Simulation summary

According to r²SCAN, the (100) facet of lautite (CuAsS) (11.3 Å film) has a ⟨d<sub>NN</sub>⟩ of 2.247 Å, a z<sub>max</sub> − z<sub>min</sub> of the slab's atomic positions of 9.588 Å and a minimum interatomic distance of 2.216 Å. According to GGA-PBEsol, the (11-20) facet of trigonal In<sub>2</sub>NAs (P3m1) (3.9 Å film) has a ⟨d<sub>NN</sub>⟩ of 2.183 Å, a z<sub>max</sub> − z<sub>min</sub> of the slab's atomic positions of 3.195 Å and a minimum interatomic distance of 2.049 Å. At the r²SCAN level, the (11-20) facet of rhombohedral TlYS<sub>2</sub> (R-3m) (4.0 Å film) shows a ⟨d<sub>NN</sub>⟩ of 2.705 Å, a z<sub>max</sub> − z<sub>min</sub> of the slab's atomic positions of 2.022 Å and a minimum interatomic distance of 2.591 Å. At the GGA-PBEsol level, the (11-20) facet of rhombohedral InAlS<sub>3</sub> (R3c) (12.6 Å film) shows a ⟨d<sub>NN</sub>⟩ of 2.386 Å, a z<sub>max</sub> − z<sub>min</sub> of the slab's atomic positions of 12.23 Å and a minimum interatomic distance of 2.238 Å. At the GGA-PBE level, the (100) facet of tetragonal YOCl (P4/nmm) (9.8 Å film) shows a ⟨d<sub>NN</sub>⟩ of 2.439 Å, a z<sub>max</sub> − z<sub>min</sub> of the slab's atomic positions of 7.991 Å and a minimum interatomic distance of 2.150 Å. At the LDA level, the (100) facet of orthorhombic B<sub>3</sub>N<sub>2</sub>P (Imm2) (8.3 Å film) shows a ⟨d<sub>NN</sub>⟩ of 1.589 Å, a z<sub>max</sub> − z<sub>min</sub> of the slab's atomic positions of 7.685 Å and a minimum interatomic distance of 1.454 Å. According to GGA-PBE, the (110) facet of GaAs (22.4 Å film) has a ⟨d<sub>NN</sub>⟩ of 2.489 Å, a z<sub>max</sub> − z<sub>min</sub> of the slab's atomic positions of 20.88 Å and a minimum interatomic distance of 2.465 Å. At the GGA-PBE level, the (100) facet of orthorhombic Ni<sub>2</sub>GeSi (Pmn2<sub>1</sub>) (10.2 Å film) shows a ⟨d<sub>NN</sub>⟩ of 2.300 Å, a z<sub>max</sub> − z<sub>min</sub> of the slab's atomic positions of 8.616 Å and a minimum interatomic distance of 2.239 Å. At the GGA-PBE level, the (010) facet of orthorhombic YbBiSb (Amm2) (9.1 Å film) shows a ⟨d<sub>NN</sub>⟩ of 3.133 Å, a z<sub>max</sub> − z<sub>min</sub> of the slab's atomic positions of 7.295 Å and a minimum interatomic distance of 3.025 Å. According to r²SCAN, the (100) facet of tetragonal SrCu<sub>2</sub>Sb<sub>2</sub> (P4/nmm) (6.8 Å film) has a ⟨d<sub>NN</sub>⟩ of 2.748 Å, a z<sub>max</sub> − z<sub>min</sub> of the slab's atomic positions of 4.947 Å and a minimum interatomic distance of 2.548 Å. According to GGA-PBEsol, the (100) surface of HfTiAg (I4mm) (4.6 Å film) has a ⟨d<sub>NN</sub>⟩ of 2.736 Å, a z<sub>max</sub> − z<sub>min</sub> of the slab's atomic positions of 3.560 Å and a minimum interatomic distance of 2.419 Å. According to PBE+D3(BJ), an atomically thin sheet of 2H-TaS<sub>2</sub> (3 layers) has a ⟨d<sub>NN</sub>⟩ of 2.468 Å, a vertical distance between the top and bottom atoms of 14.91 Å and an average spacing between adjacent layers of 5.882 Å. According to GGA-PBEsol, the (11-20) surface of CdHgS2 (R3m) (4.1 Å film) has a ⟨d<sub>NN</sub>⟩ of 2.450 Å, a z<sub>max</sub> − z<sub>min</sub> of the slab's atomic positions of 2.495 Å and a minimum interatomic distance of 2.445 Å. According to PBE+D3(BJ), a sheet of MoSSe (Cm) (3 layers) has a ⟨d<sub>NN</sub>⟩ of 2.440 Å, a vertical distance between the top and bottom atoms of 15.83 Å and an average spacing between adjacent layers of 6.226 Å. According to GGA-PBE, the (001) facet of orthorhombic HfTiN<sub>2</sub> (Pmmn) (15.8 Å film) has a ⟨d<sub>NN</sub>⟩ of 2.177 Å, a z<sub>max</sub> − z<sub>min</sub> of the slab's atomic positions of 14.48 Å and a minimum interatomic distance of 2.153 Å. According to GGA-PBEsol, the (100) surface of ε-Ag3Sn (Pmmn) (7.1 Å film) has a ⟨d<sub>NN</sub>⟩ of 2.910 Å, a z<sub>max</sub> − z<sub>min</sub> of the slab's atomic positions of 5.006 Å and a minimum interatomic distance of 2.860 Å. At the LDA level, the (11-20) surface of ScCoTeSe (P3m1) (3.7 Å film) shows a ⟨d<sub>NN</sub>⟩ of 2.415 Å, a z<sub>max</sub> − z<sub>min</sub> of the slab's atomic positions of 2.813 Å and a minimum interatomic distance of 2.286 Å. At the PBE+D3(BJ) level, a sheet of WTeSe (Pm) (2 layers) shows a ⟨d<sub>NN</sub>⟩ of 2.620 Å, a vertical distance between the top and bottom atoms of 10.91 Å and an average spacing between adjacent layers of 6.650 Å. According to LDA, the (10-10) facet of ω-Ti (12.9 Å film) has a ⟨d<sub>NN</sub>⟩ of 2.626 Å, a z<sub>max</sub> − z<sub>min</sub> of the slab's atomic positions of 11.27 Å and a minimum interatomic distance of 2.541 Å. At the PBE+D3(BJ) level, a sheet of HfZr2TiS8 (Amm2) (1 layer) shows a ⟨d<sub>NN</sub>⟩ of 2.426 Å, a vertical distance between the top and bottom atoms of 5.840 Å, a cell length a of 3.580 Å and a unit-cell parameter b of 9.896 Å. At the PBE+D3(BJ) level, an atomically thin sheet of rhombohedral Sc<sub>2</sub>F<sub>3</sub>Br<sub>3</sub> (R3) (3 layers) shows a ⟨d<sub>NN</sub>⟩ of 2.283 Å, a vertical distance between the top and bottom atoms of 13.86 Å and an average spacing between adjacent layers of 5.619 Å. According to GGA-PBEsol, the (11-20) surface of V2AlC MAX phase (P63/mmc) (4.3 Å film) has a ⟨d<sub>NN</sub>⟩ of 2.106 Å, a z<sub>max</sub> − z<sub>min</sub> of the slab's atomic positions of 2.927 Å and a minimum interatomic distance of 1.918 Å. At the GGA-PBEsol level, the (100) facet of monoclinic HfZrO<sub>4</sub> (P2<sub>1</sub>) (5.0 Å film) shows a ⟨d<sub>NN</sub>⟩ of 1.998 Å, a z<sub>max</sub> − z<sub>min</sub> of the slab's atomic positions of 4.188 Å and a minimum interatomic distance of 1.923 Å. At the LDA level, the (0001) facet of hexagonal Gd<sub>2</sub>O<sub>3</sub> (17.3 Å film) shows a ⟨d<sub>NN</sub>⟩ of 2.281 Å, a z<sub>max</sub> − z<sub>min</sub> of the slab's atomic positions of 15.61 Å and a minimum interatomic distance of 2.213 Å.